DFT results

AcPtAl₃ (I4mm, No. 107) was studied in r2SCAN, where its G-modulus equals 48 GPa and its Young's modulus (Y) equals 123 GPa.

Within r2SCAN+U, Mg₈V₅O₁₆ (P1̄, No. 2) is found to have a G-modulus of 97 GPa and a Young's modulus (Y) of 238 GPa.

Within r2SCAN, CuPS₃ (P4₂/mnm, No. 136) is found to have a G-modulus of 16 GPa and a Young's modulus (Y) of 40 GPa.

Within r2SCAN, TiPd₂Al₃ (P4/mmm, No. 123) is found to have a G-modulus of 66 GPa and a Young's modulus (Y) of 174 GPa.

Within r2SCAN+rVV10, BiTaO₄ (I4₁/amd, No. 141) is found to have a G-modulus of 35 GPa and a Young's modulus (Y) of 97 GPa.

larnite (Ca₂SiO₄) was studied in r2SCAN, where its G-modulus equals 56 GPa and its Young's modulus (Y) equals 144 GPa. Experiment gives Ca2SiO4 (phase not stated) a Young's modulus of 140 GPa.

Y₄Sb₃S (R3̄m, No. 166) was studied in r2SCAN+rVV10, where its G-modulus equals 45 GPa and its Young's modulus (Y) equals 111 GPa.

Within r2SCAN+U, cubic spinel CaFe₂O₄ is found to have a G-modulus of 39 GPa and a Young's modulus (Y) of 108 GPa.

Within r2SCAN, ScInTe₃ (R3m, No. 160) is found to have a G-modulus of 14 GPa and a Young's modulus (Y) of 35 GPa.

LiMn₆O₁₂ (P1, No. 1) was studied in r2SCAN, where its G-modulus equals 37 GPa and its Young's modulus (Y) equals 94 GPa.

Within r2SCAN, HfZr₃O (Pm3̄m, No. 221) is found to have a G-modulus of 73 GPa and a Young's modulus (Y) of 186 GPa.

Within r2SCAN, Zn4Ga2O7 (P63/mmc) is found to have a G-modulus of 49 GPa and a Young's modulus (Y) of 135 GPa.